Computed values

a chalcopyrite ZnGeSb2(101) slab was studied in r²SCAN (remark: may be polar), where its surface energy σ equals 0.64 J/m^2.